{"compound": "W2MoS4Se2", "space_group": "P-6m2", "method": "r²SCAN+D3(BJ)", "formation energy [eV/atom]": -0.90}
{"compound": "PtGeS2Se", "space_group": "C2/m", "method": "AM05", "remark": "doubtful: it includes the strain energy of another functional's geometry", "formation energy [eV/atom]": -0.29}
{"compound": "ordered Ga0.875Al0.125P", "space_group": "R3m", "method": "PBEsol", "formation energy [eV/atom]": -0.43}
{"compound": "In2Ni4Ir2BC", "space_group": "I4/mmm", "method": "SOGGA", "formation energy [eV/atom]": -0.11}
{"compound": "ScHf3Zr2", "space_group": "P-62m", "method": "HSE06", "remark": "doubtful: it includes the strain energy of another functional's geometry", "formation energy [eV/atom]": -0.02}
{"compound": "AuAg2Na3Cl6", "space_group": "C2/m", "method": "HSE06", "formation energy [eV/atom]": -1.20}
{"compound": "SnLa2Se", "space_group": "P4/mmm", "method": "HSE06", "formation energy [eV/atom]": -1.57}
{"compound": "BiInCdMg", "space_group": "Pmmm", "method": "r2SCAN", "formation energy [eV/atom]": -0.02}
{"compound": "CaH2CdO2Cl2", "space_group": "P3m1", "method": "RPA@r²SCAN", "formation energy [eV/atom]": -1.80}
{"compound": "Mo2PtNbS8", "space_group": "P-6m2", "method": "LDA", "remark": "doubtful: it includes the strain energy of another functional's geometry", "formation energy [eV/atom]": -0.87}
{"compound": "Ni3Ru", "space_group": "I4/mmm", "method": "RPA@PBEsol", "remark": "doubtful: it includes the strain energy of another functional's geometry", "formation energy [eV/atom]": 0.12}
{"compound": "YHfAu4", "space_group": "P4/mmm", "method": "PBEsol", "formation energy [eV/atom]": -0.74}